Within LDA against the same mixture relaxed again, Hf2TiO6 (P42/mnm) (compare: mixture) is found to have an energy in LDA above the mixture of its competing phases of 73 meV per atom.